LDA run on As4P in Cm, Sb substitutional on As (site 3 of 8), site fraction 1/24 finished: substitution energy E_sub = 0.25 eV
MEAM (force field) run on FeCo2Ni in P4/mmm finished: elastic tensor component C44 = 157.8 GPa
BLYP+SOC run on wolfram, (110) facet, 8.9 Å thick film finished: density of states within about 0.2 eV of the Fermi energy = 0.741 states/eV per atom
PBE run on WMoSi4 in Cmmm, (100) facet, 11.2 Å thick film finished: density of states within about 0.2 eV of the Fermi energy = 0.406 states/eV per atom
SevenNet-l3i5 (machine-learned potential) run on D03 triiron aluminide, (110) facet, 8.1 Å thick film finished: surface energy σ = 1.49 J/m^2
PBE run on WC-type tantalum monocarbide, S substitutional on C, site fraction 1/18 finished: lattice parameter a = 3.070 Å, cell length c = 2.906 Å, average bond length at the dopant site (6 nearest neighbors) = 2.443 Å, per-atom volume change ΔV/V0 = 2.015 %
PET-OMat-S+D3(BJ) (machine-learned potential) run on TaNbP2 in Imm2 finished: atomic volume = 15.6 Å^3/atom
PET-MAD-S 1.6 (machine-learned potential) run on D03 Ta3W finished: incompressibility = 162 GPa
SCAN run on W3SeS5, two-dimensional (2D) nanosheet (remark: doubtful) finished: conduction band minimum below the vacuum level = 4.04 eV
PBEsol run on TaVO5 in P21/m finished: ΔEf = -2.59 eV/atom
PBE+D3(BJ) run on WMoS2Se2 in Pm, two-dimensional (2D) nanosheet, 1 monolayer finished: ΔEf = -0.70 eV/atom
PBEsol run on GaAlSb2 in Cm, (010) surface, 8.3 Å film finished: calculated bandgap energy = 0.00 eV